Computed values

## CsBeBr₃ in C2/m, tellurium on the bromine site (Te_Br) (5-fold site), 1 out of 24
HSE06 hybrid DFT results
remark: doubtful
maximum local spin moment: 0.378 μ_B

## VPtSe₄, two-dimensional structure
DFT-LDA results
maximum local spin moment: 1.193 μ_B

## CaRuO3 in R-3c
HSE12 results
remark: doubtful
maximum local spin moment: 1.351 μ_B

## CuNb₂O₆(100) surface in P-1, 14.6 Å thick layer
r2SCAN meta-GGA results
remark: not the ground state
maximum local spin moment: 0.689 μ_B